Calculated properties

We ran transition-state theory on optB88-vdW//r²SCAN+rVV10 on RuO4 adsorbed on a full inhibitor layer of N,N-dimethylaniline (bound by PhNMe2 → C8H10N* + ½ H2; 1.9 per nm²) on clean (0001) surface of ruthenium (1.57 nm² surface unit cell) (remark: not checked against measurements; its electronic state is in doubt; with estimated vibrations) and found that its Arrhenius activation energy for molecular desorption (250 °C) is 2.29 eV, its log10(k_des/s⁻¹) for molecular desorption at 150 °C is -9.6, its log10(k_des/s⁻¹) for molecular desorption at 250 °C is -4.4 and its log10(k_des/s⁻¹) for molecular desorption at 350 °C is -0.8.
When SiBr4 adsorbate on a hydroxylated monoclinic HfO2(-111) surface with terminal and bridging OH coverages of 2.3 and 2.3 per nm², respectively (non-dissociative adsorption, θ = 0.76 nm⁻²) is calculated with r²SCAN+rVV10 (remark: partly dissociated, with a bond stretched by over 18%; distant slab atoms move, so it may depend on the cell's size; at best metastable, as a reacted form is lower in r2SCAN+rVV10), the min. d(Br–Hf), adsorbate Br to surface Hf is 2.81 Å, the min. d(Si–O), adsorbate Si to surface O is 1.71 Å and the largest change in bromine-silicon bond length on adsorption is 0.430 Å.
When B2 on Si-terminated NbSi2(10-12) is calculated with optB88-vdW//rev-vdW-DF2 (remark: the same calculation in rev-vdW-DF2 missed its lab check), the formation energy referenced to gas-phase BH3 and H2 is -1.36 eV.
When a surface Zr atom (bonded to 6 O, and to Cl of the adsorbate; 1.7 Å below the adsorbate-free surface's top heavy atom) beside reacted Cl2 (split into Cl (on Zr) and ClHO (with OH from the slab, on Zr)) on hydroxylated monoclinic ZrO2(-111) surface (4.5 bridging OH/nm²) (adsorption density 0.75 nm⁻²) is calculated with r²SCAN+rVV10 (remark: other products may be lower), the distance from Zr to its nearest bonded O neighbour is 2.05 Å, the maximum bond distance r_max(Zr–O) is 2.26 Å and the Zr–Cl(ads) bond length is 2.58 Å.